According to GFN1-xTB (tight binding), Al8P7N (space group R3m) has a cell volume per atom of 20.4 Å^3/atom.
At the DFT-r2SCAN level, Sc2YN3 (space group Immm) (P = 6 GPa) shows a cell volume per atom of 12.2 Å^3/atom.